| Compound | Symmetry | Theory | ΔE to next VB (same spin) [eV] |
|---|---|---|---|
| VMg2I6 | P-31m | r2SCAN+U+rVV10 | 0.01 |